Simulation summary

## GeSe glass, reaction Ge-Se + HF → Ge-F + H-Se of one molecule with one Ge-Se bond, for one representative 2.4 Å Ge–Se bond, attacked Ge coordinated by 4 Se, leaving Se by 2 Ge, Ge–Se–Ge angle 98°
transition-state theory on r2SCAN+rVV10 results
remark: not checked against measurements; a learned potential made the glass; the highest of 2 saddles; no tunnelling or back reaction
log10 of the frequency factor in s⁻¹ at 900 °C, zero-point term included: 13.0

## carbon-doped oxide (SiCOH) with one CH3 per Si (amorphous Si22C22O33H66 model), reaction Si-CH3 + HBr → Si-Br + CH4 of one molecule with one Si-CH3 bond, one bond selected for low E_TS, r = 1.84 Å, θ(Si–C–X) = 111°/111°/112°, nearest neighbors of attacked Si: 3 O and 1 C, of leaving C: 3 H and 1 Si
transition-state theory on r2SCAN+rVV10 results
remark: not checked against measurements; the glass is a bond-switching model; no tunnelling or back reaction
log10 of the frequency factor in s⁻¹ at 25 °C, zero-point term included: 11.7
lg k at 400 °C (rate constant k in s⁻¹, reactant molecule already beside the bond): 1.1
base-10 logarithm of the per-bond reaction rate in s⁻¹ under equilibrium with the gas phase (p = 1 bar, T = 400 °C): -2.8
log10 of the frequency factor in s⁻¹ at 400 °C, zero-point term included: 12.2
lg k at 900 °C (rate constant k in s⁻¹, reactant molecule already beside the bond): 6.0
base-10 logarithm of the per-bond reaction rate in s⁻¹ under equilibrium with the gas phase (p = 1 bar, T = 900 °C): 0.9